Compound; Symmetry; Case; Theory; Refractive index at 193 nm on HSE06's bands; Birefringence at 193 nm on HSE06's bands
trirutile MgTa₂O₆; -; wavelength: 193; HSE06 hybrid DFT; 2.59; 0.396
ScVO₄; P2/c; wavelength: 193; HSE06 hybrid DFT; 2.44; 0.301
Tl3MoF6; R-3; wavelength: 193; HSE06 hybrid DFT; 2.10; 1.558
Bi₂O₂S; Pnnm; wavelength: 193; HSE06 hybrid DFT; 1.80; 0.421